Computed values

PbHfSr2O6 (space group Fm-3m) by r2SCAN+rVV10 => Poisson's ratio from the Hill-averaged bulk and shear moduli 0.276, polycrystalline longitudinal sound velocity 5.939 km/s, aggregate shear-wave velocity VS 3.303 km/s, ΘD (elastic) 450.6 K